Calculated properties

Q: What does HSE06 + SOC give for B in a void of the film (site 1, with 2 Ti and 4 Si as neighbours) at a contact of amorphous Ti0.50Si0.50 on Si, wide sample 8?
A: The segregation energy with respect to a bulk site is -0.66 eV and the change in n-type Schottky barrier height is 0.012 eV.

Task: estimate the HSE06 (our DFT code, unrelaxed) result for P_Si at the a-Ti₀.₃₃Si₀.₆₇/Si contact (plane 3, site 1, 4 Si neighbours, sample 2).
Answer: segregation energy with respect to a bulk site -0.61 eV and change in n-type Schottky barrier height -0.660 eV

Task: estimate the HSE06 + SOC result for Ga for Si in plane 4 (site 1, with 4 Si as neighbours) at a contact of amorphous Ti0.50Si0.50 on Si, sample 14.
Answer: segregation energy with respect to a bulk site -0.89 eV and change in n-type Schottky barrier height 0.598 eV

Q: What does HSE06 + SOC give for the In-doped a-Ti₀.₅₀(Si,Ge)0.50/Si₀.₅Ge₀.₅ contact (sample 4, dopant on Ge site 2 in plane 1, next to 2 Ti, 2 Ge and 2 Si)?
A: The segregation energy with respect to a bulk site is -0.85 eV and the change in n-type Schottky barrier height is 0.096 eV.

Q: What does HSE06 + SOC give for a-Ti₀.₆₂(Si,Ge)0.38/Si₀.₅Ge₀.₅ contact sample #3 with Si-site As (plane 1, site #1, neighbors 3 × Ti, 2 × Ge, 1 × Si)?
A: The segregation energy with respect to a bulk site is -1.43 eV and the change in n-type Schottky barrier height is -0.118 eV.

Task: estimate the r2SCAN (VASP, relaxed, cutoff ev: 450, datasets: semicore) result for a-Ti₀.₅₀Si₀.₅₀/Si contact sample 1 with interstitial S in the film (site 2, neighbors: 1 Ti, 4 Si).
Answer: segregation energy with respect to a bulk site -2.57 eV, change in n-type Schottky barrier height 0.057 eV and volume change on adding the dopant 10.1 Å3

Task: estimate the r2SCAN (VASP, relaxed, k points: 3) result for B for Ge in the film (site 3, with 4 Ti and 3 Si as neighbours) at a contact of amorphous Ti0.50(Si,Ge)0.50 on Si0.5Ge0.5, wide sample 3.
Answer: segregation energy with respect to a bulk site -0.94 eV, change in n-type Schottky barrier height -0.079 eV and volume change on adding the dopant -18.8 Å3

Q: What does r2SCAN (our DFT code, on VASP's structure) give for Si₀.₅Ge₀.₅ contacted by amorphous Ti₀.₃₃(Si,Ge)0.67 (sample 2) with Ga in place of Ge at site 3 of plane 2 (neighboring atoms: 2 Ge, 2 Si)?
A: The segregation energy with respect to a bulk site is -0.05 eV and the change in n-type Schottky barrier height is 0.229 eV.

Q: What does r2SCAN (VASP, relaxed) give for In for Si in plane 2 (site 1, with 4 Si as neighbours) at a contact of amorphous Ti0.33Si0.67 on Si, sample 2?
A: The segregation energy with respect to a bulk site is -0.52 eV, the change in n-type Schottky barrier height is 0.089 eV and the volume change on adding the dopant is 9.03 Å3.

Task: estimate the r2SCAN (VASP, unrelaxed) result for Se_Si at the a-Ti₀.₃₃Si₀.₆₇/Si contact (plane 1, site 1, 4 Si neighbours, sample 2).
Answer: segregation energy with respect to a bulk site -1.26 eV and change in n-type Schottky barrier height -0.350 eV

Q: What does HSE06 + SOC give for substitutional As on Si site 10 (4 Ti and 4 Si neighbors) in the film of the amorphous Ti₀.₅₀Si₀.₅₀/Si contact (sample 6)?
A: The segregation energy with respect to a bulk site is -0.57 eV and the change in n-type Schottky barrier height is -0.028 eV.

Q: What does HSE06 + SOC give for P_Si at the a-Co₀.₅₀Si₀.₅₀/Si contact (plane 4, site 2, 4 Si neighbours, sample 1)?
A: The segregation energy with respect to a bulk site is -0.76 eV and the change in n-type Schottky barrier height is -0.660 eV.

Task: estimate the HSE06 + SOC result for Sn in a void of the film (site 1, with 2 Ti and 8 Si as neighbours) at a contact of amorphous Ti0.33Si0.67 on Si, sample 1.
Answer: segregation energy with respect to a bulk site 1.30 eV and change in n-type Schottky barrier height -0.07 eV

Task: estimate the HSE06 + SOC result for Se substituting for Ge in an amorphous Ti₀.₆₂(Si,Ge)0.38 contact film on Si₀.₅Ge₀.₅ (sample 4, site 6, 7 Ti and 2 Si neighbors).
Answer: segregation energy with respect to a bulk site -2.10 eV and change in n-type Schottky barrier height -0.04 eV

Task: estimate the HSE06 + SOC result for P_Ge at the a-Ni₀.₅₀Ge₀.₅₀/Ge contact (plane 3, site 1, 4 Ge neighbours, sample 3).
Answer: segregation energy with respect to a bulk site -0.73 eV and change in n-type Schottky barrier height -0.591 eV

Q: What does HSE06 + SOC give for Si-site B at the junction of amorphous Hf₀.₅₀Si₀.₅₀ with Si (sample no. 4, layer 1, site no. 2, local environment: 1 Hf, 3 Si)?
A: The segregation energy with respect to a bulk site is -0.65 eV and the change in n-type Schottky barrier height is 0.102 eV.